Calculated properties

[r2SCAN with semicore states] amorphous ternary oxide containing indium and zinc in a mole ratio of 1 to 1, Zn atom (bonded to 4 O at 1.92 to 2.04 Å), pristine, quenched model 6 (remark: such values missed their lab check; a learned potential made the glass): ⁶⁷Zn quadrupolar coupling constant C_Q = 29.5 MHz
[r2SCAN with semicore states] amorphous Ga-Zn oxide (Ga:Zn = 1:5), Zn atom (bonded to 4 O at 1.93 to 2.09 Å), defect-free, quenched sample 4 (remark: such values missed their lab check; a learned potential made the glass): ⁶⁷Zn quadrupolar coupling constant C_Q = 27.7 MHz
[LAK on r2SCAN geometries] amorphous In-Zn oxide (In:Zn = 1:5), Zn atom (bonded to 5 O; to 4 O without the defect; 3.75 Å from the defect) at interstitial H (charge -1; as H on metal; nearest metals Zn at 1.7 Å, Zn at 1.7 Å, Zn at 1.7 Å, Zn at 3.3 Å and Zn at 3.4 Å) (remark: such values missed their lab check; a learned potential made the glass; usually not the lowest form at this charge): ⁶⁷Zn quadrupolar coupling constant C_Q = 19.2 MHz
[r2SCAN] amorphous ternary oxide containing indium and zinc in a mole ratio of 1 to 2, Zn atom (bonded to 5 O; 3.35 Å from the defect) at interstitial H (charge +1; as a hydroxyl; nearest metals Zn at 2.3 Å, In at 2.7 Å, Zn at 2.8 Å, In at 2.9 Å and Zn at 3.0 Å) (remark: such values missed their lab check; a learned potential made the glass; includes a lasting rearrangement of the glass): ⁶⁷Zn quadrupolar coupling constant C_Q = -13.3 MHz, EFG asymmetry parameter η = 0.61
[LAK on r2SCAN geometries] amorphous mixed oxide of indium, gallium and zinc in the atomic proportions 2:1:3, Zn atom (bonded to 5 O; 3.81 Å from the defect) at an O vacancy (charge 0; the missing O was bonded to 1 In, 1 Ga and 1 Zn; nearest metals Ga at 1.7 Å, Zn at 1.7 Å, In at 2.2 Å, In at 3.0 Å and Zn at 3.3 Å) (remark: such values missed their lab check; a learned potential made the glass): ⁶⁷Zn quadrupolar coupling constant C_Q = 7.0 MHz
[r2SCAN with semicore states] amorphous mixed oxide of indium, gallium and zinc in the atomic proportions 4:1:1, Zn atom (bonded to 5 O at 1.97 to 2.27 Å), pristine, quenched model 7 (remark: such values missed their lab check; a learned potential made the glass): ⁶⁷Zn quadrupolar coupling constant C_Q = -17.7 MHz
[r2SCAN with semicore states] amorphous ternary oxide containing indium and zinc in a mole ratio of 1 to 3, Zn atom (bonded to 4 O at 1.89 to 2.07 Å), pristine, quenched model 7 (remark: such values missed their lab check; a learned potential made the glass): ⁶⁷Zn quadrupolar coupling constant C_Q = -22.4 MHz
[LAK on r2SCAN geometries] amorphous mixed oxide of indium, gallium and zinc in the atomic proportions 1:1:2, Zn atom (bonded to 4 O; 3.08 Å from the defect) at interstitial H (charge +1; as a hydroxyl; nearest metals Ga at 2.4 Å, Zn at 2.5 Å, Ga at 2.7 Å, Zn at 2.8 Å and In at 2.9 Å) (remark: such values missed their lab check; a learned potential made the glass): ⁶⁷Zn quadrupolar coupling constant C_Q = 20.8 MHz
[LAK on r2SCAN geometries] amorphous ternary oxide containing gallium and zinc in a mole ratio of 1 to 1, Zn atom (bonded to 4 O; 3.07 Å from the defect) at an O vacancy holding one H (charge +1; as H on metal; the missing O was bonded to 1 Ga and 3 Zn; nearest metals Ga at 1.9 Å, Zn at 2.1 Å, Zn at 2.7 Å, Ga at 2.8 Å and Zn at 3.1 Å) (remark: such values missed their lab check; a learned potential made the glass): ⁶⁷Zn quadrupolar coupling constant C_Q = 23.5 MHz
[HSE06 on r2SCAN geometries] amorphous Ga-Zn oxide (Ga:Zn = 1:2), Zn atom (bonded to 5 O; 3.74 Å from the defect) at an O vacancy holding one H (charge -1; as H on metal; the missing O was bonded to 1 Ga and 3 Zn; nearest metals Zn at 1.7 Å, Ga at 1.9 Å, Zn at 1.9 Å, Zn at 2.0 Å and Zn at 3.5 Å) (remark: such values missed their lab check; a learned potential made the glass; it may ionize in a larger cell; metals trap two of the electrons, and in HSE06 such forms are almost never as stable as charge +1): ⁶⁷Zn quadrupolar coupling constant C_Q = 32.7 MHz
[LAK on r2SCAN geometries] amorphous ternary oxide containing indium and zinc in a mole ratio of 2 to 1, Zn atom (bonded to 4 O; 3.16 Å from the defect) at interstitial H (charge +1; as a hydroxyl; nearest metals Zn at 2.4 Å, Zn at 2.5 Å, Zn at 2.5 Å, In at 2.8 Å and Zn at 2.9 Å) (remark: such values missed their lab check; a learned potential made the glass): ⁶⁷Zn quadrupolar coupling constant C_Q = 26.2 MHz
[r2SCAN] amorphous mixed oxide of indium, gallium and zinc in the atomic proportions 1:3:6, Zn atom (bonded to 4 O; 4.00 Å from the defect) at interstitial H (charge +1; as a hydroxyl; nearest metals Zn at 2.4 Å, Zn at 2.4 Å, Zn at 2.5 Å, Ga at 2.6 Å and Zn at 2.6 Å) (remark: such values missed their lab check; a learned potential made the glass): ⁶⁷Zn quadrupolar coupling constant C_Q = -14.6 MHz, EFG asymmetry parameter η = 0.18